Relaxed structures from a DFT study of an ordered alloy with Sb on 1 of 8 P sites in InP (F-43m); neutral In8P7Sb cell of symmetry F-43m, in shear on (111) along [11-2]

They can include metastable forms, forms that only their symmetry keeps from distorting, and reference structures, such as a clean host or a free molecule. Many lattices were held, and may come from another functional.

The crystal with its guest (In8P7Sb), relaxed in r2SCAN with the lattice free:
{"group": "F-43m", "cell": {"a": 11.977}, "sites": [["In", "16e", 0.1246, 0.1246, 0.8754], ["In", "16e", 0.1314, 0.1314, 0.3686], ["P", "4a", 0, 0, 0], ["P", "24g", 0.0006, 0.25, 0.75], ["Sb", "4b", 0, 0, 0.5]]}

The crystal with its guest (In8P7Sb), relaxed in r2SCAN with its shear strain held at 1.4% and its other strains free:
{"group": "Cm", "cell": {"a": 14.603, "b": 8.488, "c": 8.519, "beta": 125.55}, "sites": [["In", "2a", 0.0061, 0, 0.9929], ["In", "2a", 0.0062, 0, 0.5191], ["In", "2a", 0.4996, 0, 0.5005], ["In", "2a", 0.4996, 0, 0.9985], ["In", "4b", 0.2435, 0.237, 0.9934], ["In", "4b", 0.2501, 0.2489, 0.5], ["P", "2a", 0.3742, 0.5, 0.6244], ["P", "2a", 0.3752, 0, 0.6253], ["P", "2a", 0.376, 0, 0.1261], ["P", "4b", 0.1251, 0.2504, 0.1256], ["P", "4b", 0.1252, 0.2504, 0.6249], ["Sb", "2a", 0.3752, 0.5, 0.1254]]}

The crystal with its guest (In8P7Sb), relaxed in r2SCAN with its shear strain held at 3.5% and its other strains free:
{"group": "Cm", "cell": {"a": 14.511, "b": 8.512, "c": 8.597, "beta": 126.02}, "sites": [["In", "2a", 0.0056, 0, 0.992], ["In", "2a", 0.0058, 0, 0.5192], ["In", "2a", 0.4995, 0, 0.5004], ["In", "2a", 0.4996, 0, 0.9982], ["In", "4b", 0.2435, 0.237, 0.9931], ["In", "4b", 0.2495, 0.2486, 0.4991], ["P", "2a", 0.3739, 0.5, 0.6243], ["P", "2a", 0.3754, 0, 0.6257], ["P", "2a", 0.3766, 0, 0.1268], ["P", "4b", 0.1254, 0.2502, 0.1257], ["P", "4b", 0.1255, 0.2504, 0.6256], ["Sb", "2a", 0.3759, 0.5, 0.1265]]}

The crystal with its guest (In8P7Sb), relaxed in r2SCAN with its shear strain held at 7% and its other strains free:
{"group": "Cm", "cell": {"a": 14.365, "b": 8.558, "c": 8.724, "beta": 126.87}, "sites": [["In", "2a", 0.0047, 0, 0.9904], ["In", "2a", 0.0054, 0, 0.5194], ["In", "2a", 0.4994, 0, 0.5004], ["In", "2a", 0.4996, 0, 0.9977], ["In", "4b", 0.2436, 0.2372, 0.9929], ["In", "4b", 0.2486, 0.248, 0.4979], ["P", "2a", 0.3732, 0.5, 0.6238], ["P", "2a", 0.3757, 0, 0.6261], ["P", "2a", 0.3775, 0, 0.1278], ["P", "4b", 0.1256, 0.2499, 0.1256], ["P", "4b", 0.1259, 0.2502, 0.6266], ["Sb", "2a", 0.3771, 0.5, 0.1284]]}

The crystal with its guest (In8P7Sb), relaxed in r2SCAN with its shear strain held at 10.5% and its other strains free:
{"group": "Cm", "cell": {"a": 14.229, "b": 8.608, "c": 8.849, "beta": 127.81}, "sites": [["In", "2a", 0.0039, 0, 0.9887], ["In", "2a", 0.0049, 0, 0.5197], ["In", "2a", 0.4993, 0, 0.5005], ["In", "2a", 0.4995, 0, 0.9973], ["In", "4b", 0.2437, 0.2373, 0.993], ["In", "4b", 0.2475, 0.2474, 0.4966], ["P", "2a", 0.3722, 0.5, 0.6229], ["P", "2a", 0.376, 0, 0.6265], ["P", "2a", 0.3786, 0, 0.129], ["P", "4b", 0.126, 0.2497, 0.1255], ["P", "4b", 0.1264, 0.2501, 0.6277], ["Sb", "2a", 0.3786, 0.5, 0.13]]}

The crystal with its guest (In8P7Sb), relaxed in r2SCAN with its shear strain held at 14% and its other strains free:
{"group": "Cm", "cell": {"a": 14.107, "b": 8.657, "c": 8.975, "beta": 128.82}, "sites": [["In", "2a", 0.0031, 0, 0.9869], ["In", "2a", 0.0038, 0, 0.5193], ["In", "2a", 0.4995, 0, 0.501], ["In", "2a", 0.4997, 0, 0.997], ["In", "4b", 0.2439, 0.2371, 0.9932], ["In", "4b", 0.2462, 0.2467, 0.4954], ["P", "2a", 0.371, 0.5, 0.6217], ["P", "2a", 0.3764, 0, 0.627], ["P", "2a", 0.38, 0, 0.1305], ["P", "4b", 0.1264, 0.2494, 0.1255], ["P", "4b", 0.1268, 0.2497, 0.6286], ["Sb", "2a", 0.3798, 0.5, 0.1311]]}

The crystal with its guest (In8P7Sb), relaxed in r2SCAN with its shear strain held at 17.5% and its other strains free:
{"group": "Cm", "cell": {"a": 13.999, "b": 8.708, "c": 9.1, "beta": 129.91}, "sites": [["In", "2a", 0.002, 0, 0.9852], ["In", "2a", 0.0026, 0, 0.5185], ["In", "2a", 0.4999, 0, 0.502], ["In", "2a", 0.4999, 0, 0.9969], ["In", "4b", 0.2441, 0.2367, 0.9936], ["In", "4b", 0.2449, 0.2459, 0.4943], ["P", "2a", 0.3696, 0.5, 0.6202], ["P", "2a", 0.3769, 0, 0.6274], ["P", "2a", 0.3818, 0, 0.1323], ["P", "4b", 0.1269, 0.249, 0.1254], ["P", "4b", 0.1272, 0.2492, 0.6295], ["Sb", "2a", 0.3809, 0.5, 0.1319]]}

The crystal with its guest (In8P7Sb), relaxed in r2SCAN with its shear strain held at 21% and its other strains free:
{"group": "Cm", "cell": {"a": 13.9, "b": 8.755, "c": 9.224, "beta": 131.03}, "sites": [["In", "2a", 0.001, 0, 0.9834], ["In", "2a", 0.0016, 0, 0.5187], ["In", "2a", 0.5, 0, 0.5027], ["In", "2a", 0.5, 0, 0.9966], ["In", "4b", 0.2434, 0.2451, 0.4928], ["In", "4b", 0.2444, 0.2367, 0.9939], ["P", "2a", 0.368, 0.5, 0.6186], ["P", "2a", 0.3773, 0, 0.6277], ["P", "2a", 0.3837, 0, 0.134], ["P", "4b", 0.1274, 0.2488, 0.1253], ["P", "4b", 0.1277, 0.2489, 0.6304], ["Sb", "2a", 0.3826, 0.5, 0.1336]]}

The crystal with its guest (In8P7Sb), relaxed in r2SCAN with its shear strain held at 24.5% and its other strains free:
{"group": "Cm", "cell": {"a": 13.811, "b": 8.798, "c": 9.348, "beta": 132.17}, "sites": [["In", "2a", 0.0005, 0, 0.5189], ["In", "2a", 0.4999, 0.5, 0.9812], ["In", "2a", 0.4999, 0, 0.9961], ["In", "2a", 0.5, 0, 0.5033], ["In", "4b", 0.2416, 0.2442, 0.4911], ["In", "4b", 0.2447, 0.2368, 0.9943], ["P", "2a", 0.366, 0.5, 0.6163], ["P", "2a", 0.3777, 0, 0.628], ["P", "2a", 0.3857, 0, 0.136], ["P", "4b", 0.128, 0.2485, 0.1253], ["P", "4b", 0.1283, 0.2487, 0.6314], ["Sb", "2a", 0.3852, 0.5, 0.1359]]}

The crystal with its guest (In8P7Sb), relaxed in r2SCAN with its shear strain held at 28% and its other strains free:
{"group": "Cm", "cell": {"a": 13.736, "b": 8.832, "c": 9.475, "beta": 133.33}, "sites": [["In", "2a", 0.4987, 0.5, 0.9779], ["In", "2a", 0.4993, 0, 0.9952], ["In", "2a", 0.4994, 0, 0.5032], ["In", "2a", 0.4998, 0.5, 0.5205], ["In", "4b", 0.2387, 0.243, 0.4883], ["In", "4b", 0.2456, 0.2377, 0.9955], ["P", "2a", 0.3629, 0.5, 0.613], ["P", "2a", 0.3779, 0, 0.628], ["P", "2a", 0.3876, 0, 0.1378], ["P", "4b", 0.1285, 0.2484, 0.1247], ["P", "4b", 0.1291, 0.2486, 0.6332], ["Sb", "2a", 0.3904, 0.5, 0.1411]]}

The crystal with its guest (In8P7Sb), relaxed in r2SCAN with its shear strain held at 29.75% and its other strains free:
{"group": "Cm", "cell": {"a": 13.707, "b": 8.838, "c": 9.54, "beta": 133.93}, "sites": [["In", "2a", 0.498, 0.5, 0.9745], ["In", "2a", 0.4986, 0.5, 0.522], ["In", "2a", 0.4989, 0, 0.9944], ["In", "2a", 0.4991, 0, 0.5034], ["In", "4b", 0.2359, 0.2415, 0.4857], ["In", "4b", 0.2471, 0.2391, 0.997], ["P", "2a", 0.3592, 0.5, 0.6093], ["P", "2a", 0.3779, 0, 0.6279], ["P", "2a", 0.3892, 0, 0.1393], ["P", "4b", 0.129, 0.2484, 0.124], ["P", "4b", 0.1294, 0.2484, 0.6346], ["Sb", "2a", 0.3963, 0.5, 0.1467]]}

The crystal with its guest (In8P7Sb), relaxed in r2SCAN with its shear strain held at 35% and its other strains free:
{"group": "Cm", "cell": {"a": 13.632, "b": 8.765, "c": 9.545, "beta": 134.31}, "sites": [["In", "2a", 0.0067, 0, 0.507], ["In", "2a", 0.0367, 0.5, 0.5473], ["In", "2a", 0.463, 0.5, 0.9721], ["In", "2a", 0.4936, 0, 0.994], ["In", "4b", 0.25, 0.2576, 0.4956], ["In", "4b", 0.2503, 0.2311, 0.0286], ["P", "2a", 0.2499, 0.5, 0.3496], ["P", "2a", 0.25, 0.5, 0.9131], ["P", "2a", 0.2501, 0, 0.8684], ["P", "4b", 0.0117, 0.2544, 0.381], ["P", "4b", 0.4883, 0.254, 0.8567], ["Sb", "2a", 0.2496, 0, 0.3249]]}

The crystal with its guest (In8P7Sb), relaxed in r2SCAN with its shear strain held at 33.25% and its other strains free:
{"group": "Cm", "cell": {"a": 13.664, "b": 8.806, "c": 9.648, "beta": 134.9}, "sites": [["In", "2a", 0.0056, 0, 0.5072], ["In", "2a", 0.0321, 0.5, 0.5379], ["In", "2a", 0.4679, 0.5, 0.9732], ["In", "2a", 0.4945, 0, 0.9961], ["In", "4b", 0.25, 0.2575, 0.4981], ["In", "4b", 0.25, 0.2358, 0.0228], ["P", "2a", 0.25, 0.5, 0.3554], ["P", "2a", 0.25, 0, 0.8709], ["P", "2a", 0.2501, 0.5, 0.9037], ["P", "4b", 0.0091, 0.2526, 0.379], ["P", "4b", 0.4908, 0.2525, 0.8605], ["Sb", "2a", 0.25, 0, 0.3348]]}

The crystal with its guest (In8P7Sb), relaxed in r2SCAN with its shear strain held at 31.5% and its other strains free:
{"group": "Cm", "cell": {"a": 13.682, "b": 8.839, "c": 9.607, "beta": 134.52}, "sites": [["In", "2a", 0.4968, 0.5, 0.9703], ["In", "2a", 0.4973, 0.5, 0.5239], ["In", "2a", 0.4986, 0, 0.9936], ["In", "2a", 0.4988, 0, 0.5036], ["In", "4b", 0.2326, 0.2396, 0.4824], ["In", "4b", 0.2489, 0.2403, 0.9989], ["P", "2a", 0.3546, 0.5, 0.6046], ["P", "2a", 0.378, 0, 0.6279], ["P", "2a", 0.3913, 0, 0.1413], ["P", "4b", 0.1294, 0.2481, 0.123], ["P", "4b", 0.1298, 0.2482, 0.6364], ["Sb", "2a", 0.4031, 0.5, 0.1534]]}

The crystal with its guest (In8P7Sb), relaxed in PBEsol with the lattice free:
{"group": "F-43m", "cell": {"a": 11.919}, "sites": [["In", "16e", 0.1185, 0.1185, 0.8815], ["In", "16e", 0.1254, 0.1254, 0.3746], ["P", "4c", 0.25, 0.25, 0.25], ["P", "24f", 0, 0, 0.2507], ["Sb", "4d", 0.25, 0.25, 0.75]]}

The crystal with its guest (In8P7Sb), relaxed in PBEsol with its shear strain held at 1.4% and its other strains free:
{"group": "Cm", "cell": {"a": 14.532, "b": 8.447, "c": 8.478, "beta": 125.55}, "sites": [["In", "2a", 0.0062, 0, 0.9928], ["In", "2a", 0.0063, 0, 0.5196], ["In", "2a", 0.4995, 0, 0.5004], ["In", "2a", 0.4996, 0, 0.9984], ["In", "4b", 0.2434, 0.2369, 0.9933], ["In", "4b", 0.2501, 0.2489, 0.4999], ["P", "2a", 0.3741, 0.5, 0.6243], ["P", "2a", 0.3751, 0, 0.6253], ["P", "2a", 0.3761, 0, 0.1262], ["P", "4b", 0.1251, 0.2506, 0.1257], ["P", "4b", 0.1252, 0.2506, 0.6248], ["Sb", "2a", 0.3753, 0.5, 0.1255]]}

The crystal with its guest (In8P7Sb), relaxed in PBEsol with its shear strain held at 3.5% and its other strains free:
{"group": "Cm", "cell": {"a": 14.439, "b": 8.472, "c": 8.554, "beta": 126.01}, "sites": [["In", "2a", 0.0057, 0, 0.9918], ["In", "2a", 0.006, 0, 0.5196], ["In", "2a", 0.4995, 0, 0.5004], ["In", "2a", 0.4996, 0, 0.9982], ["In", "4b", 0.2434, 0.2369, 0.993], ["In", "4b", 0.2495, 0.2485, 0.4991], ["P", "2a", 0.3737, 0.5, 0.6241], ["P", "2a", 0.3754, 0, 0.6258], ["P", "2a", 0.3767, 0, 0.1269], ["P", "4b", 0.1254, 0.2503, 0.1258], ["P", "4b", 0.1255, 0.2505, 0.6255], ["Sb", "2a", 0.376, 0.5, 0.1266]]}

The crystal with its guest (In8P7Sb), relaxed in PBEsol with its shear strain held at 7% and its other strains free:
{"group": "Cm", "cell": {"a": 14.293, "b": 8.518, "c": 8.68, "beta": 126.86}, "sites": [["In", "2a", 0.0046, 0, 0.99], ["In", "2a", 0.0054, 0, 0.5198], ["In", "2a", 0.4995, 0, 0.5005], ["In", "2a", 0.4997, 0, 0.9977], ["In", "4b", 0.2435, 0.2368, 0.9928], ["In", "4b", 0.2485, 0.2478, 0.4977], ["P", "2a", 0.3728, 0.5, 0.6234], ["P", "2a", 0.3759, 0, 0.6263], ["P", "2a", 0.3778, 0, 0.1282], ["P", "4b", 0.1257, 0.2499, 0.1257], ["P", "4b", 0.1259, 0.2503, 0.6265], ["Sb", "2a", 0.3772, 0.5, 0.1286]]}

The crystal with its guest (In8P7Sb), relaxed in PBEsol with its shear strain held at 10.5% and its other strains free:
{"group": "Cm", "cell": {"a": 14.157, "b": 8.569, "c": 8.805, "beta": 127.8}, "sites": [["In", "2a", 0.0037, 0, 0.988], ["In", "2a", 0.0048, 0, 0.5201], ["In", "2a", 0.4995, 0, 0.5008], ["In", "2a", 0.4997, 0, 0.9974], ["In", "4b", 0.2438, 0.2369, 0.993], ["In", "4b", 0.2473, 0.247, 0.4963], ["P", "2a", 0.3715, 0.5, 0.6223], ["P", "2a", 0.3762, 0, 0.6268], ["P", "2a", 0.3791, 0, 0.1296], ["P", "4b", 0.126, 0.2496, 0.1254], ["P", "4b", 0.1264, 0.25, 0.6277], ["Sb", "2a", 0.3786, 0.5, 0.1302]]}

The crystal with its guest (In8P7Sb), relaxed in PBEsol with its shear strain held at 14% and its other strains free:
{"group": "Cm", "cell": {"a": 14.034, "b": 8.619, "c": 8.929, "beta": 128.82}, "sites": [["In", "2a", 0.0028, 0, 0.986], ["In", "2a", 0.0038, 0, 0.5202], ["In", "2a", 0.4997, 0, 0.5014], ["In", "2a", 0.4998, 0, 0.9969], ["In", "4b", 0.2441, 0.2369, 0.9934], ["In", "4b", 0.2458, 0.2462, 0.4949], ["P", "2a", 0.37, 0.5, 0.6208], ["P", "2a", 0.3765, 0, 0.6271], ["P", "2a", 0.3807, 0, 0.1312], ["P", "4b", 0.1264, 0.2493, 0.1253], ["P", "4b", 0.1269, 0.2497, 0.6288], ["Sb", "2a", 0.3803, 0.5, 0.1318]]}

The crystal with its guest (In8P7Sb), relaxed in PBEsol with its shear strain held at 17.5% and its other strains free:
{"group": "Cm", "cell": {"a": 13.924, "b": 8.666, "c": 9.052, "beta": 129.91}, "sites": [["In", "2a", 0.0019, 0, 0.9837], ["In", "2a", 0.0028, 0, 0.5202], ["In", "2a", 0.4998, 0, 0.9965], ["In", "2a", 0.4998, 0, 0.5021], ["In", "4b", 0.2442, 0.2453, 0.4934], ["In", "4b", 0.2446, 0.2369, 0.994], ["P", "2a", 0.3682, 0.5, 0.6187], ["P", "2a", 0.3769, 0, 0.6273], ["P", "2a", 0.3825, 0, 0.133], ["P", "4b", 0.1268, 0.249, 0.1251], ["P", "4b", 0.1274, 0.2493, 0.6299], ["Sb", "2a", 0.3823, 0.5, 0.1335]]}

The crystal with its guest (In8P7Sb), relaxed in PBEsol with its shear strain held at 21% and its other strains free:
{"group": "Cm", "cell": {"a": 13.824, "b": 8.711, "c": 9.175, "beta": 131.03}, "sites": [["In", "2a", 0.0009, 0, 0.9811], ["In", "2a", 0.0016, 0, 0.521], ["In", "2a", 0.4997, 0, 0.996], ["In", "2a", 0.4998, 0, 0.5028], ["In", "4b", 0.2419, 0.2441, 0.4912], ["In", "4b", 0.2454, 0.2374, 0.9948], ["P", "2a", 0.3654, 0.5, 0.6161], ["P", "2a", 0.3771, 0, 0.6275], ["P", "2a", 0.3846, 0, 0.135], ["P", "4b", 0.1274, 0.2488, 0.1247], ["P", "4b", 0.1279, 0.249, 0.6311], ["Sb", "2a", 0.3858, 0.5, 0.1369]]}

The crystal with its guest (In8P7Sb), relaxed in PBEsol with its shear strain held at 28% and its other strains free:
{"group": "Cm", "cell": {"a": 13.663, "b": 8.718, "c": 9.424, "beta": 133.35}, "sites": [["In", "2a", 0.4956, 0.5, 0.9599], ["In", "2a", 0.4966, 0.5, 0.5328], ["In", "2a", 0.4981, 0, 0.9923], ["In", "2a", 0.499, 0, 0.5044], ["In", "4b", 0.2266, 0.2349, 0.4761], ["In", "4b", 0.2551, 0.2448, 0.0049], ["P", "2a", 0.3436, 0.5, 0.594], ["P", "2a", 0.3768, 0, 0.6268], ["P", "2a", 0.3926, 0, 0.1429], ["P", "4b", 0.1285, 0.2477, 0.1186], ["P", "4b", 0.1295, 0.2477, 0.6394], ["Sb", "2a", 0.4182, 0.5, 0.169]]}

The crystal with its guest (In8P7Sb), relaxed in PBEsol with its shear strain held at 26.25% and its other strains free:
{"group": "Cm", "cell": {"a": 13.696, "b": 8.746, "c": 9.36, "beta": 132.76}, "sites": [["In", "2a", 0.0001, 0, 0.5287], ["In", "2a", 0.4982, 0, 0.9931], ["In", "2a", 0.4986, 0, 0.5031], ["In", "2a", 0.4986, 0.5, 0.9699], ["In", "4b", 0.2333, 0.2398, 0.4827], ["In", "4b", 0.2507, 0.2419, 0.0006], ["P", "2a", 0.3541, 0.5, 0.6043], ["P", "2a", 0.376, 0, 0.6261], ["P", "2a", 0.3887, 0, 0.1391], ["P", "4b", 0.1279, 0.2486, 0.1213], ["P", "4b", 0.129, 0.2489, 0.6359], ["Sb", "2a", 0.4038, 0.5, 0.1546]]}

The crystal with its guest (In8P7Sb), relaxed in PBEsol with its shear strain held at 24.5% and its other strains free:
{"group": "Cm", "cell": {"a": 13.736, "b": 8.743, "c": 9.298, "beta": 132.19}, "sites": [["In", "2a", 0.0008, 0, 0.5248], ["In", "2a", 0.4989, 0, 0.9943], ["In", "2a", 0.4993, 0, 0.5033], ["In", "2a", 0.4995, 0.5, 0.9753], ["In", "4b", 0.2373, 0.242, 0.4867], ["In", "4b", 0.248, 0.2394, 0.9978], ["P", "2a", 0.3597, 0.5, 0.61], ["P", "2a", 0.3765, 0, 0.6266], ["P", "2a", 0.3873, 0, 0.1377], ["P", "4b", 0.1277, 0.2487, 0.123], ["P", "4b", 0.1287, 0.2489, 0.6338], ["Sb", "2a", 0.3946, 0.5, 0.1455]]}

The crystal with its guest (In8P7Sb), relaxed in RPBE with the lattice free:
{"group": "F-43m", "cell": {"a": 12.212}, "sites": [["In", "16e", 0.1186, 0.1186, 0.6186], ["In", "16e", 0.1255, 0.1255, 0.1255], ["P", "4c", 0.25, 0.25, 0.25], ["P", "24f", 0, 0, 0.2497], ["Sb", "4d", 0.25, 0.25, 0.75]]}

The crystal with its guest (In8P7Sb), relaxed in RPBE with its shear strain held at 1.4% and its other strains free:
{"group": "Cm", "cell": {"a": 14.89, "b": 8.653, "c": 8.687, "beta": 125.54}, "sites": [["In", "2a", 0.0061, 0, 0.9929], ["In", "2a", 0.0062, 0, 0.5192], ["In", "2a", 0.4996, 0, 0.5005], ["In", "2a", 0.4996, 0, 0.9985], ["In", "4b", 0.2435, 0.2371, 0.9934], ["In", "4b", 0.2502, 0.2489, 0.5], ["P", "2a", 0.3745, 0.5, 0.6246], ["P", "2a", 0.3752, 0, 0.6253], ["P", "2a", 0.3757, 0, 0.1258], ["P", "4b", 0.1251, 0.2502, 0.1254], ["P", "4b", 0.1252, 0.2503, 0.6251], ["Sb", "2a", 0.3753, 0.5, 0.1255]]}

The crystal with its guest (In8P7Sb), relaxed in RPBE with its shear strain held at 3.5% and its other strains free:
{"group": "Cm", "cell": {"a": 14.796, "b": 8.677, "c": 8.767, "beta": 126.0}, "sites": [["In", "2a", 0.0056, 0, 0.992], ["In", "2a", 0.0059, 0, 0.5192], ["In", "2a", 0.4995, 0, 0.5004], ["In", "2a", 0.4996, 0, 0.9982], ["In", "4b", 0.2435, 0.2371, 0.9931], ["In", "4b", 0.2496, 0.2486, 0.4993], ["P", "2a", 0.3742, 0.5, 0.6245], ["P", "2a", 0.3754, 0, 0.6256], ["P", "2a", 0.3762, 0, 0.1264], ["P", "4b", 0.1253, 0.2501, 0.1254], ["P", "4b", 0.1254, 0.2502, 0.6257], ["Sb", "2a", 0.3759, 0.5, 0.1266]]}

The crystal with its guest (In8P7Sb), relaxed in RPBE with its shear strain held at 7% and its other strains free:
{"group": "Cm", "cell": {"a": 14.648, "b": 8.72, "c": 8.898, "beta": 126.82}, "sites": [["In", "2a", 0.0048, 0, 0.9904], ["In", "2a", 0.0054, 0, 0.5193], ["In", "2a", 0.4994, 0, 0.5003], ["In", "2a", 0.4996, 0, 0.9978], ["In", "4b", 0.2435, 0.2371, 0.9928], ["In", "4b", 0.2488, 0.2481, 0.4981], ["P", "2a", 0.3736, 0.5, 0.6242], ["P", "2a", 0.3757, 0, 0.6262], ["P", "2a", 0.377, 0, 0.1274], ["P", "4b", 0.1256, 0.2498, 0.1255], ["P", "4b", 0.1258, 0.2501, 0.6266], ["Sb", "2a", 0.3771, 0.5, 0.1283]]}

The crystal with its guest (In8P7Sb), relaxed in RPBE with its shear strain held at 10.5% and its other strains free:
{"group": "Cm", "cell": {"a": 14.514, "b": 8.768, "c": 9.028, "beta": 127.77}, "sites": [["In", "2a", 0.0041, 0, 0.9888], ["In", "2a", 0.0048, 0, 0.5193], ["In", "2a", 0.4994, 0, 0.5006], ["In", "2a", 0.4995, 0, 0.9975], ["In", "4b", 0.2436, 0.2372, 0.9929], ["In", "4b", 0.2478, 0.2475, 0.497], ["P", "2a", 0.3728, 0.5, 0.6234], ["P", "2a", 0.376, 0, 0.6265], ["P", "2a", 0.3781, 0, 0.1285], ["P", "4b", 0.1259, 0.2496, 0.1254], ["P", "4b", 0.1262, 0.2499, 0.6276], ["Sb", "2a", 0.3783, 0.5, 0.1295]]}

The crystal with its guest (In8P7Sb), relaxed in RPBE with its shear strain held at 14% and its other strains free:
{"group": "Cm", "cell": {"a": 14.394, "b": 8.816, "c": 9.159, "beta": 128.79}, "sites": [["In", "2a", 0.0034, 0, 0.9875], ["In", "2a", 0.0039, 0, 0.5189], ["In", "2a", 0.4994, 0, 0.5011], ["In", "2a", 0.4996, 0, 0.9972], ["In", "4b", 0.2436, 0.2371, 0.9929], ["In", "4b", 0.2468, 0.2469, 0.4961], ["P", "2a", 0.3719, 0.5, 0.6225], ["P", "2a", 0.3764, 0, 0.6269], ["P", "2a", 0.3793, 0, 0.1297], ["P", "4b", 0.1264, 0.2494, 0.1255], ["P", "4b", 0.1266, 0.2496, 0.6283], ["Sb", "2a", 0.3794, 0.5, 0.1305]]}

The crystal with its guest (In8P7Sb), relaxed in RPBE with its shear strain held at 17.5% and its other strains free:
{"group": "Cm", "cell": {"a": 14.287, "b": 8.862, "c": 9.289, "beta": 129.86}, "sites": [["In", "2a", 0.0026, 0, 0.986], ["In", "2a", 0.003, 0, 0.5188], ["In", "2a", 0.4995, 0, 0.5016], ["In", "2a", 0.4997, 0, 0.9969], ["In", "4b", 0.2438, 0.2369, 0.9931], ["In", "4b", 0.2455, 0.2462, 0.495], ["P", "2a", 0.3708, 0.5, 0.6214], ["P", "2a", 0.3768, 0, 0.6272], ["P", "2a", 0.3806, 0, 0.131], ["P", "4b", 0.1268, 0.2492, 0.1254], ["P", "4b", 0.127, 0.2494, 0.6291], ["Sb", "2a", 0.3808, 0.5, 0.1318]]}

The crystal with its guest (In8P7Sb), relaxed in RPBE with its shear strain held at 21% and its other strains free:
{"group": "Cm", "cell": {"a": 14.192, "b": 8.907, "c": 9.419, "beta": 130.98}, "sites": [["In", "2a", 0.0015, 0, 0.9843], ["In", "2a", 0.002, 0, 0.5188], ["In", "2a", 0.4997, 0, 0.5022], ["In", "2a", 0.4998, 0, 0.9965], ["In", "4b", 0.244, 0.2453, 0.4935], ["In", "4b", 0.2441, 0.2368, 0.9935], ["P", "2a", 0.3692, 0.5, 0.6198], ["P", "2a", 0.3772, 0, 0.6275], ["P", "2a", 0.3823, 0, 0.1326], ["P", "4b", 0.1273, 0.2489, 0.1253], ["P", "4b", 0.1275, 0.2491, 0.63], ["Sb", "2a", 0.3826, 0.5, 0.1336]]}

The crystal with its guest (In8P7Sb), relaxed in RPBE with its shear strain held at 24.5% and its other strains free:
{"group": "Cm", "cell": {"a": 14.109, "b": 8.946, "c": 9.55, "beta": 132.12}, "sites": [["In", "2a", 0.0003, 0, 0.9816], ["In", "2a", 0.0011, 0, 0.5196], ["In", "2a", 0.4996, 0, 0.9959], ["In", "2a", 0.4997, 0, 0.5028], ["In", "4b", 0.2419, 0.2443, 0.4914], ["In", "4b", 0.2446, 0.2371, 0.9942], ["P", "2a", 0.367, 0.5, 0.6175], ["P", "2a", 0.3775, 0, 0.6277], ["P", "2a", 0.3843, 0, 0.1345], ["P", "4b", 0.1277, 0.2487, 0.1251], ["P", "4b", 0.1282, 0.2489, 0.6313], ["Sb", "2a", 0.3857, 0.5, 0.1366]]}

The crystal with its guest (In8P7Sb), relaxed in RPBE with its shear strain held at 28% and its other strains free:
{"group": "Cm", "cell": {"a": 14.038, "b": 8.978, "c": 9.681, "beta": 133.29}, "sites": [["In", "2a", 0.0001, 0, 0.5208], ["In", "2a", 0.4992, 0, 0.9951], ["In", "2a", 0.4992, 0.5, 0.9782], ["In", "2a", 0.4993, 0, 0.5031], ["In", "4b", 0.2391, 0.2431, 0.4888], ["In", "4b", 0.2455, 0.2378, 0.9953], ["P", "2a", 0.364, 0.5, 0.6141], ["P", "2a", 0.3777, 0, 0.6279], ["P", "2a", 0.3863, 0, 0.1366], ["P", "4b", 0.1284, 0.2486, 0.1247], ["P", "4b", 0.1289, 0.2488, 0.6329], ["Sb", "2a", 0.3904, 0.5, 0.1409]]}

The crystal with its guest (In8P7Sb), relaxed in RPBE with its shear strain held at 35% and its other strains free:
{"group": "Cm", "cell": {"a": 13.925, "b": 8.934, "c": 9.753, "beta": 134.33}, "sites": [["In", "2a", 0.0058, 0, 0.5074], ["In", "2a", 0.0352, 0.5, 0.5427], ["In", "2a", 0.4648, 0.5, 0.9718], ["In", "2a", 0.4943, 0, 0.9957], ["In", "4b", 0.25, 0.257, 0.4975], ["In", "4b", 0.2501, 0.2332, 0.0256], ["P", "2a", 0.2498, 0.5, 0.354], ["P", "2a", 0.2499, 0.5, 0.9074], ["P", "2a", 0.25, 0, 0.8693], ["P", "4b", 0.0102, 0.2532, 0.3798], ["P", "4b", 0.4897, 0.2531, 0.8588], ["Sb", "2a", 0.2498, 0, 0.3281]]}

The crystal with its guest (In8P7Sb), relaxed in RPBE with its shear strain held at 33.25% and its other strains free:
{"group": "Cm", "cell": {"a": 13.964, "b": 8.967, "c": 9.864, "beta": 134.92}, "sites": [["In", "2a", 0.0051, 0, 0.5071], ["In", "2a", 0.031, 0.5, 0.5352], ["In", "2a", 0.4688, 0.5, 0.9727], ["In", "2a", 0.4952, 0, 0.9971], ["In", "4b", 0.25, 0.2575, 0.4994], ["In", "4b", 0.25, 0.2368, 0.0209], ["P", "2a", 0.2499, 0.5, 0.9001], ["P", "2a", 0.25, 0.5, 0.3585], ["P", "2a", 0.2501, 0, 0.8711], ["P", "4b", 0.0081, 0.2521, 0.3784], ["P", "4b", 0.4919, 0.2521, 0.8619], ["Sb", "2a", 0.2498, 0, 0.337]]}

The crystal with its guest (In8P7Sb), relaxed in RPBE with its shear strain held at 31.5% and its other strains free:
{"group": "Cm", "cell": {"a": 13.984, "b": 8.985, "c": 9.816, "beta": 134.48}, "sites": [["In", "2a", 0.4976, 0.5, 0.9713], ["In", "2a", 0.4981, 0, 0.9935], ["In", "2a", 0.4983, 0, 0.5028], ["In", "2a", 0.4983, 0.5, 0.5246], ["In", "4b", 0.2338, 0.2402, 0.4836], ["In", "4b", 0.2482, 0.2404, 0.9982], ["P", "2a", 0.3569, 0.5, 0.6069], ["P", "2a", 0.3778, 0, 0.6278], ["P", "2a", 0.3893, 0, 0.1394], ["P", "4b", 0.1291, 0.2484, 0.1231], ["P", "4b", 0.1295, 0.2486, 0.6356], ["Sb", "2a", 0.4023, 0.5, 0.1526]]}
